According to DFT-r2SCAN, a neutral Pt interstitial (Pt(i)) in SrPt2O6 (space group P-31m) (27-atom host supercell, chemical potentials taken from the elemental phases) has an energy of formation of -1.87 eV.